DFT results

Cu3 Sc1 (space group Pm-3n, no. 223) by r²SCAN => 3d-projected local density of states at the Fermi level per eV per scandium atom 0.035, 3d-projected local density of states at the Fermi level per eV per copper atom 0.009
SrNiPtGe2 (space group I-4m2) by r²SCAN => 4d-projected local density of states at the Fermi level per eV per strontium atom 0.43, 3d-projected local density of states at the Fermi level per eV per nickel atom 0.88, 5d-projected local density of states at the Fermi level per eV per platinum atom 0.45, 4s-projected local density of states at the Fermi level per eV per germanium atom 0.052, 4p-projected local density of states at the Fermi level per eV per germanium atom 0.44
Al1 Pd1 Ti2 (space group P4/mmm, no. 123) by r²SCAN => 3d-projected local density of states at the Fermi level per eV per titanium atom 0.76, 4d-projected local density of states at the Fermi level per eV per palladium atom 0.22, 3p-projected local density of states at the Fermi level per eV per aluminum atom 0.26
Al1 Ga2 La1 (space group Cmcm, no. 63) by r²SCAN => 5d-projected local density of states at the Fermi level per eV per lanthanum atom 0.41, 4f-projected local density of states at the Fermi level per eV per lanthanum atom 0.068, 4s-projected local density of states at the Fermi level per eV per gallium atom 0.017, 4p-projected local density of states at the Fermi level per eV per gallium atom 0.20, 3p-projected local density of states at the Fermi level per eV per aluminum atom 0.19
Ra2Ag5AmS6 (space group C2/m) by r²SCAN => 4d-projected local density of states at the Fermi level per eV per silver atom 0.018, 6d-projected local density of states at the Fermi level per eV per radium atom 0.014, 6d-projected local density of states at the Fermi level per eV per americium atom 0.005, 5f-projected local density of states at the Fermi level per eV per americium atom 1.37, 3p-projected local density of states at the Fermi level per eV per sulfur atom 0.081
Cs1 Ni1 Pa1 Se3 (space group P2_1/m, no. 11) by r2SCAN+rVV10 => 3d-projected local density of states at the Fermi level per eV per nickel atom 0.24, 6d-projected local density of states at the Fermi level per eV per protactinium atom 0.21, 5f-projected local density of states at the Fermi level per eV per protactinium atom 1.28, 4p-projected local density of states at the Fermi level per eV per selenium atom 0.052
Ga3 Mo1 Ti2 (space group Cmmm, no. 65) by r²SCAN => 3d-projected local density of states at the Fermi level per eV per titanium atom 0.57, 4d-projected local density of states at the Fermi level per eV per molybdenum atom 0.43, 4s-projected local density of states at the Fermi level per eV per gallium atom 0.007, 4p-projected local density of states at the Fermi level per eV per gallium atom 0.077
Ti2FeCoIr2Ga2 (space group P-4m2) by r²SCAN => 3d-projected local density of states at the Fermi level per eV per titanium atom 0.21, 3d-projected local density of states at the Fermi level per eV per iron atom 0.21, 3d-projected local density of states at the Fermi level per eV per cobalt atom 0.22, 5d-projected local density of states at the Fermi level per eV per iridium atom 0.12, 4s-projected local density of states at the Fermi level per eV per gallium atom 0.009, 4p-projected local density of states at the Fermi level per eV per gallium atom 0.095